Within HSE06 on r2SCAN geometries, a Zn atom (bonded to 4 O; 3.03 Å from the defect) at an O vacancy (charge +2; the missing O was bonded to 4 In; nearest metals In at 2.4 Å, In at 2.4 Å, In at 2.5 Å, In at 2.7 Å and Zn at 3.0 Å) in amorphous In-Zn mixed oxide with a molar In-to-Zn ratio of 1:2 (remark: such values missed their lab check; a learned potential made the glass; the structure isn't a minimum in HSE06) is found to have a quadrupole coupling C_Q of ⁶⁷Zn of -29.6 MHz.
A Zn atom (bonded to 4 O; 3.98 Å from the defect) at an O vacancy holding one H (charge +1; as H on metal; the missing O was bonded to 3 Ga and 1 Zn; nearest metals Ga at 2.1 Å, Zn at 2.2 Å, Ga at 2.4 Å, Ga at 2.5 Å and Ga at 3.1 Å) in amorphous InGaZnO4 of low density (5.53 g/cm³) was studied in r²SCAN (remark: such values missed their lab check; a learned potential made the glass; the structure isn't a minimum in HSE06), where its quadrupole coupling C_Q of ⁶⁷Zn equals -27.1 MHz and its field-gradient asymmetry η equals 0.80.
Within r²SCAN, a Zn atom (bonded to 5 O; 3.52 Å from the defect) at interstitial H (charge -1; as H on metal; nearest metals Ga at 1.5 Å, Ga at 2.3 Å, Zn at 2.5 Å, Zn at 3.0 Å and Ga at 3.1 Å) in a-In–Ga–Zn–O with cation ratio In:Ga:Zn = 1:1:4 (remark: such values missed their lab check; a learned potential made the glass; usually not the lowest form at this charge) is found to have a quadrupole coupling C_Q of ⁶⁷Zn of 26.6 MHz and a field-gradient asymmetry η of 0.89.
Within LAK on r2SCAN geometries, a Zn atom (neighbours O at 1.97, 2.03, 2.07 and 2.19 Å; H at 1.86 Å; nearest metal Zn at 2.96 Å; 1.79 Å from the defect) at an O vacancy holding one H (charge +1; as H on metal; the missing O was bonded to 2 In and 2 Zn; nearest metals Zn at 1.8 Å, In at 2.2 Å, Zn at 2.6 Å, In at 3.1 Å and Ga at 3.1 Å) in a-In–Ga–Zn–O with cation ratio In:Ga:Zn = 3:1:1 (remark: such values missed their lab check; a learned potential made the glass) is found to have a quadrupole coupling C_Q of ⁶⁷Zn of 16.9 MHz and a field-gradient asymmetry η of 0.70.
A Zn atom (bonded to 4 O; 3.57 Å from the defect) at an O vacancy holding one H (charge +1; as H on metal; the missing O was bonded to 1 In, 1 Ga and 2 Zn; nearest metals Ga at 1.9 Å, Zn at 2.0 Å, Zn at 2.4 Å, In at 2.8 Å and Zn at 3.6 Å) in amorphous In-Ga-Zn oxide (In:Ga:Zn = 1:3:6) was studied in HSE06 on r2SCAN geometries (remark: such values missed their lab check; a learned potential made the glass), where its quadrupole coupling C_Q of ⁶⁷Zn equals 18.1 MHz.
Within HSE06 on r2SCAN geometries, a Zn atom (bonded to 4 O; 3.76 Å from the defect) at interstitial H (charge +1; as a hydroxyl; nearest metals Zn at 2.4 Å, Zn at 2.4 Å, Zn at 2.4 Å, In at 2.5 Å and In at 2.7 Å) in amorphous In-Zn mixed oxide with a molar In-to-Zn ratio of 1:3 (remark: such values missed their lab check; a learned potential made the glass) is found to have a quadrupole coupling C_Q of ⁶⁷Zn of -18.2 MHz.
Within LAK on r2SCAN geometries, a Zn atom (bonded to 4 O; 3.30 Å from the defect) at interstitial H (charge +1; as a hydroxyl; nearest metals In at 2.5 Å, Zn at 2.5 Å, Zn at 2.5 Å, Ga at 2.9 Å and In at 3.2 Å) in a-In–Ga–Zn–O with cation ratio In:Ga:Zn = 1:1:2 (remark: such values missed their lab check; a learned potential made the glass) is found to have a quadrupole coupling C_Q of ⁶⁷Zn of 28.7 MHz.
Within HSE06 on r2SCAN geometries, a Zn atom (neighbours O at 1.84, 1.86 and 2.16 Å; nearest metal Ga at 2.82 Å; 2.75 Å from the defect) at an O vacancy (charge +2; the missing O was bonded to 2 In and 2 Zn; nearest metals In at 2.0 Å, In at 2.2 Å, Zn at 2.7 Å, Zn at 3.2 Å and Zn at 3.7 Å) in a-In–Ga–Zn–O with cation ratio In:Ga:Zn = 1:3:2 (remark: such values missed their lab check; a learned potential made the glass) is found to have a quadrupole coupling C_Q of ⁶⁷Zn of -52.8 MHz and a field-gradient asymmetry η of 0.55.
Within r²SCAN, a Zn atom (bonded to 4 O; 3.36 Å from the defect) at interstitial H (charge -1; as H on metal; nearest metals In at 1.7 Å, Ga at 2.6 Å, Zn at 2.7 Å, Ga at 2.8 Å and Zn at 3.1 Å) in amorphous In-Ga-Zn oxide (In:Ga:Zn = 2:1:3) (remark: such values missed their lab check; a learned potential made the glass; usually not the lowest form at this charge; includes a lasting rearrangement of the glass; the sign means little, as η is near 1) is found to have a quadrupole coupling C_Q of ⁶⁷Zn of -21.6 MHz and a field-gradient asymmetry η of 0.95.
A Zn atom (bonded to 4 O at 1.89 to 2.12 Å) in a-In–Ga–Zn–O with cation ratio In:Ga:Zn = 5:1:6 (sample 3, generated by quenching, no defect introduced) was studied in r²SCAN (remark: such values missed their lab check; a learned potential made the glass), where its quadrupole coupling C_Q of ⁶⁷Zn equals 27.5 MHz and its field-gradient asymmetry η equals 0.70.
Within HSE06 on r2SCAN geometries, a Zn atom (bonded to 4 O; 3.66 Å from the defect) at interstitial H (charge -1; as H on metal; nearest metals Zn at 1.8 Å, In at 1.9 Å, Zn at 2.4 Å, In at 3.3 Å and Zn at 3.4 Å) in a-In–Ga–Zn–O with cation ratio In:Ga:Zn = 2:1:2 (remark: such values missed their lab check; a learned potential made the glass; usually not the lowest form at this charge) is found to have a quadrupole coupling C_Q of ⁶⁷Zn of -11.3 MHz.
A Zn atom (bonded to 4 O; to 5 O without the defect; 2.93 Å from the defect) at an O vacancy holding one H (charge -1; as H on metal; the missing O was bonded to 1 In, 1 Ga and 2 Zn; nearest metals Ga at 1.7 Å, Zn at 2.1 Å, In at 2.5 Å, Zn at 2.9 Å and Zn at 3.5 Å) in a-In–Ga–Zn–O with cation ratio In:Ga:Zn = 4:2:3 was studied in LAK on r2SCAN geometries (remark: such values missed their lab check; a learned potential made the glass; it may ionize in a larger cell; metals trap two of the electrons, and in HSE06 such forms are almost never as stable as charge +1; the sign means little, as η is near 1), where its quadrupole coupling C_Q of ⁶⁷Zn equals 20.4 MHz.
Within r²SCAN, a Zn atom (bonded to 5 O; to 4 O without the defect; 3.55 Å from the defect) at interstitial H (charge +1; as a hydroxyl; nearest metals Ga at 2.4 Å, In at 2.6 Å, In at 2.9 Å, Zn at 3.0 Å and Ga at 3.1 Å) in a-In–Ga–Zn–O with cation ratio In:Ga:Zn = 2:3:1 (remark: such values missed their lab check; a learned potential made the glass; includes a lasting rearrangement of the glass) is found to have a quadrupole coupling C_Q of ⁶⁷Zn of 17.4 MHz and a field-gradient asymmetry η of 0.77.
Within r2SCAN with semicore states, a Zn atom (bonded to 4 O at 1.95 to 2.04 Å) in amorphous Ga-Zn mixed oxide with a molar Ga-to-Zn ratio of 1:5 (sample 1, generated by quenching, no defect introduced) (remark: such values missed their lab check; a learned potential made the glass) is found to have a quadrupole coupling C_Q of ⁶⁷Zn of 15.2 MHz.
A Zn atom (bonded to 4 O; 3.57 Å from the defect) at interstitial H (charge -1; as H on metal; nearest metals Zn at 1.7 Å, Zn at 1.9 Å, Zn at 2.3 Å, Zn at 2.6 Å and Zn at 3.1 Å) in amorphous In-Zn mixed oxide with a molar In-to-Zn ratio of 1:5 was studied in r²SCAN (remark: such values missed their lab check; a learned potential made the glass; usually not the lowest form at this charge), where its quadrupole coupling C_Q of ⁶⁷Zn equals 24.2 MHz and its field-gradient asymmetry η equals 0.56.
A Zn atom (bonded to 4 O; 3.82 Å from the defect) at an O vacancy holding one H (charge +1; as H on metal; the missing O was bonded to 2 In and 2 Zn; nearest metals Zn at 1.8 Å, In at 2.1 Å, In at 2.5 Å, Zn at 2.6 Å and In at 3.1 Å) in a-In–Ga–Zn–O with cation ratio In:Ga:Zn = 3:1:2 was studied in LAK on r2SCAN geometries (remark: such values missed their lab check; a learned potential made the glass), where its quadrupole coupling C_Q of ⁶⁷Zn equals 20.0 MHz.
A Zn atom (bonded to 4 O at 1.94 to 2.20 Å) in a-In–Ga–Zn–O with cation ratio In:Ga:Zn = 3:2:1 (sample 2, generated by quenching, no defect introduced) was studied in r²SCAN (remark: such values missed their lab check; a learned potential made the glass), where its quadrupole coupling C_Q of ⁶⁷Zn equals 24.3 MHz and its field-gradient asymmetry η equals 0.42.
A Zn atom (bonded to 5 O; to 4 O without the defect; 2.45 Å from the defect) at interstitial H (charge -1; as a hydroxyl; nearest metals Zn at 2.3 Å, Zn at 2.4 Å, Ga at 2.6 Å, Ga at 2.6 Å and Ga at 2.9 Å) in amorphous Ga-Zn oxide (Ga:Zn = 1:2) was studied in LAK on r2SCAN geometries (remark: such values missed their lab check; a learned potential made the glass; metals trap two of the electrons, and in HSE06 such forms are almost never as stable as charge +1), where its quadrupole coupling C_Q of ⁶⁷Zn equals 14.8 MHz.
A Zn atom (bonded to 4 O; 2.50 Å from the defect) at interstitial H (charge -1; as a hydroxyl; nearest metals Ga at 2.3 Å, In at 2.4 Å, In at 2.4 Å, Zn at 2.5 Å and Ga at 2.5 Å) in amorphous In-Ga-Zn oxide (In:Ga:Zn = 2:2:1) was studied in r²SCAN (remark: such values missed their lab check; a learned potential made the glass; it may ionize in a larger cell; metals trap two of the electrons, and in HSE06 such forms are almost never as stable as charge +1), where its quadrupole coupling C_Q of ⁶⁷Zn equals 30.7 MHz and its field-gradient asymmetry η equals 0.82.
Within r²SCAN, a Zn atom (bonded to 4 O; 3.74 Å from the defect) at an O vacancy holding one H (charge +1; as H on metal; the missing O was bonded to 1 Ga and 3 Zn; nearest metals Zn at 1.7 Å, Zn at 1.8 Å, Zn at 2.6 Å, Ga at 3.2 Å and Ga at 3.2 Å) in amorphous Ga-Zn oxide (Ga:Zn = 1:1) (remark: such values missed their lab check; a learned potential made the glass; includes a lasting rearrangement of the glass; the sign means little, as η is near 1) is found to have a quadrupole coupling C_Q of ⁶⁷Zn of -27.5 MHz and a field-gradient asymmetry η of 0.93.
A Zn atom (bonded to 3 O at 1.88 to 1.96 Å) in a-In–Ga–Zn–O with cation ratio In:Ga:Zn = 1:2:1 (sample 3, generated by quenching, no defect introduced) was studied in LAK on r2SCAN geometries (remark: such values missed their lab check; a learned potential made the glass), where its quadrupole coupling C_Q of ⁶⁷Zn equals 50.8 MHz.